Formula; Case; Functional; Remark; Result
Ta(NtBu)(NEt2)3 adsorbed on Si0.5Ge0.5(100)-(2×1), with one Cl on each dimer atom; associative (non-dissociative) adsorption at 0.41 nm⁻²; r2SCAN+rVV10; "the gap nearly closes, so it's sensitive to the cell and method; one random arrangement of the alloy"; "net Bader charge of the adsorbate 0.03 e; ΔE_vac on adsorption -0.14 eV"
Cl adatom on Si-terminated NiSi2(111) at an Si precoverage of 10.4 nm⁻²; cell cross-section 1.15 nm^2; rev-vdW-DF2; -; "net Bader charge of the adsorbate -0.74 e; change in surface work function after adsorption 0.01 eV; highest harmonic wavenumber of the adsorbate 330 cm-1"
CoCp2 adsorbed on bare hexagonal La2O3(0001); coverage 0.83 per nm², intact; r2SCAN+rVV10; -; "net Bader charge of the adsorbate 0.02 e; ΔE_vac on adsorption -0.58 eV; modulus of the adsorbate's Hirshfeld-projected spin magnetic moment 0.96 μB"
HCHO adsorbed on Rh(111) precovered with 2.5 Me-amd per nm²; 1.57 nm² cell, Me-amd: N,N'-dimethylacetamidinate; rev-vdW-DF2; -; "net Bader charge of the adsorbate -0.53 e; change in surface work function after adsorption 0.02 eV; highest harmonic wavenumber of the adsorbate 2917 cm-1"
CCCHC(C)O adsorbed on Al/Cu-terminated η2-CuAl(001) (axes b < c < a); -; rev-vdW-DF2; the surface itself rearranges; "net Bader charge of the adsorbate -3.29 e; work-function difference between the surface with and without the adsorbate, one adsorbate per 1.23 nm² 0.35 eV; highest harmonic wavenumber of the adsorbate 3044 cm-1"
MoOCl3 adsorbed on Mo(110) precovered with 10.7 Si per nm²; 1.12 nm² cell; rev-vdW-DF2; the surface itself rearranges; "net Bader charge of the adsorbate -2.38 e; change in surface work function after adsorption 0.42 eV; highest harmonic wavenumber of the adsorbate 455 cm-1"
HBr adsorbed on the clean Ag(111) surface; associative (non-dissociative) adsorption at 0.87 nm⁻²; r2SCAN+rVV10; -; "net Bader charge of the adsorbate -0.06 e; Φ(with adsorbate) − Φ(without adsorbate) 0.06 eV"
adsorbed Co(PF3)3 on Co(0001); -; rev-vdW-DF2; "a bond is so stretched that an adsorbate may be little more than its pieces; a ligand is bound by another atom than usual; some starts fell apart, so it may be short-lived"; "net Bader charge of the adsorbate -0.16 e; work-function difference between the surface with and without the adsorbate, one adsorbate per 1.33 nm² 0.08 eV; highest harmonic wavenumber of the adsorbate 813 cm-1"
SiH3 adsorbed on Si-terminated tetragonal MoSi2(112) precovered with 5.6 I per nm²; 1.24 nm² cell; rev-vdW-DF2; "the surface itself rearranges; the search may have missed a lower arrangement of the layer"; "net Bader charge of the adsorbate -0.32 e; change in surface work function after adsorption -0.09 eV; highest harmonic wavenumber of the adsorbate 2108 cm-1"
RhF6* on Al/Rh-terminated RhAl(110) with Rh* preadsorbed at 15.8 nm⁻²; cell cross-section 1.01 nm^2; rev-vdW-DF2; "the surface itself rearranges; the program warned about an electronic state"; "net Bader charge of the adsorbate -1.34 e; change in surface work function after adsorption 2.22 eV; highest harmonic wavenumber of the adsorbate 631 cm-1"
SiH2CH3 adsorbed on Si-terminated TaSi2(10-12) precovered with 3.9 N(CH3)2 per nm²; 1.53 nm² cell; rev-vdW-DF2; the surface itself rearranges; "net Bader charge of the adsorbate -0.49 e; change in surface work function after adsorption -0.11 eV; highest harmonic wavenumber of the adsorbate 3040 cm-1"
cyclopentadienyl complex [HfCp(N(CH3)2)2] on the (Hf,N)-terminated HfN(100) facet; -; rev-vdW-DF2; -; "net Bader charge of the adsorbate -0.42 e; work-function difference between the surface with and without the adsorbate, one adsorbate per 1.54 nm² -0.16 eV; highest harmonic wavenumber of the adsorbate 3149 cm-1"
SiH3(NiPr2) adsorbed on bare β-Si3N4(0001); coverage 0.67 per nm², intact; r2SCAN+rVV10; "the surface is metastable, as it has a lower form; at best metastable, as a reacted form is lower in r2SCAN+rVV10"; "net Bader charge of the adsorbate 0.07 e; ΔE_vac on adsorption -1.47 eV"
RuH2(PF3)4 on Al-terminated RuAl(100) with 14.9 preadsorbed Al atoms per nm²; cell cross-section 1.61 nm^2; rev-vdW-DF2; the layer is metastable; "net Bader charge of the adsorbate -0.17 e; change in surface work function after adsorption -0.02 eV; highest harmonic wavenumber of the adsorbate 1879 cm-1"
Mo(CO)6 on Ge(100)-(2×1) bearing an OH–H pair on every dimer in the same-side (non-alternating) arrangement along the row; associative (non-dissociative) adsorption at 0.78 nm⁻²; r2SCAN+rVV10; -; "net Bader charge of the adsorbate -0.05 e; ΔE_vac on adsorption -0.01 eV"
AlCl3 adsorbate on the IrAl(110) slab with mixed Al–Ir termination and a pre-existing Cl adlayer of 7.8 atoms/nm²; cell cross-section 1.02 nm^2; rev-vdW-DF2; "an adsorbed state may be short-lived; it may split as it lands"; "net Bader charge of the adsorbate 0.08 e; change in surface work function after adsorption 0.74 eV; highest harmonic wavenumber of the adsorbate 470 cm-1"